Computed values

DFT-PBE run on ScGa2BN4 in Pm (remark: doubtful) finished: hole mass (harmonic mean over directions) = 1.930 m_e